Formula, Case, Theory, Remark, Result
"Cu(S) Σ11 (113)/[1-10] symmetric tilt grain boundary, fcc Cu host with S at the boundary", 1 solute atom per 0.85 nm², r²SCAN, not checked against measurements, "FS segregation energy with the solute in its most stable site on either fracture surface, substitutional site in bulk Cu as zero (negative = bound) -2.60 eV"
Ru at the coincidence interface of Cu(111) with Ti(0001), "one solute atom per 0.66 nm², matched at 4:3 surface cells, rotated by 30°, Ti strained by -0.6% and -0.6%", r²SCAN, "not checked against measurements; an idealized interface, with no sites tried inside the Ti; the conductor would break within itself first", "free-surface segregation energy of a substitutional solute in copper, segregated to the Cu fracture surface (negative if bound) 0.16 eV"
Pd at the coincidence interface of Cu(111) with Ta-terminated WC-type TaN(0001), "one solute atom per 0.66 nm², matched at 4:3 surface cells, rotated by 30°, TaN strained by -0.6% and -0.6%", r²SCAN, "not checked against measurements; an idealized interface, with no sites tried inside the TaN; the host has moments that may be an artifact; the conductor would break within itself first", "free-surface segregation energy of a substitutional solute in copper, segregated to the Cu fracture surface (negative if bound) -0.19 eV"
Mg at the Cu(111)/TiN(111) coincidence interface with N-terminated TiN, "area per solute 0.66 nm², supercell with 4:3 surface cells, rotation angle 30°, in-plane strains in TiN of -2.4% and -2.4%", r²SCAN, "not checked against measurements; an idealized interface, with no sites tried inside the TiN; the two sides sheared, so it depends on the coverage", solute segregation energy to the free TiN fracture surface relative to a substitutional site in bulk Cu (negative if bound) -2.76 eV
Pt at the Cu(111)/Ru(0001) coincidence interface, "A = 0.72 nm² per solute, coincidence lattice of 13:12 surface meshes, azimuthal rotation 16.1°, Ru strained by -2.7% and -2.7%", r²SCAN, "not checked against measurements; an idealized interface, with no sites tried inside the Ru; the conductor would break within itself first", "ΔE_seg at the Ru fracture surface, referenced to the substitutional solute in bulk Cu (< 0 favors segregation) 1.13 eV"
zirconium at the coincidence interface joining the (111) face of copper to the tantalum-terminated (0001) face of trigonal Ta2N, "area per solute 0.72 nm², supercell with 13:9 surface cells, rotation angle 13.9°, in-plane strains in Ta2N of -1.2% and -1.2%", r²SCAN, "not checked against measurements; an idealized interface, with no sites tried inside the Ta2N; the conductor would break within itself first", "free-surface segregation energy of a substitutional solute in copper, segregated to the Cu fracture surface (negative if bound) -0.35 eV"
Co at the coincidence interface of Cu(111) with N-terminated wurtzite AlN(000-1), "one solute atom per 0.72 nm², matched at 13:9 surface cells, rotated by 13.9°, AlN strained by -2.2% and -2.2%", r²SCAN, "not checked against measurements; an idealized interface, with no sites tried inside the AlN; the fracture surfaces are metastable; the conductor would break within itself first", "free-surface segregation energy of a substitutional solute in copper, segregated to the Cu fracture surface (negative if bound) -0.01 eV"
zinc at the coincidence interface of copper (111) with silicon-terminated 3C-SiC(111), "area per solute 0.72 nm², supercell with 13:9 surface cells, rotation angle 13.9°, in-plane strains in SiC of -1.4% and -1.4%", r²SCAN, "not checked against measurements; an idealized interface, with no sites tried inside the SiC; the conductor would break within itself first", "free-surface segregation energy of a substitutional solute in copper, segregated to the Cu fracture surface (negative if bound) -0.25 eV"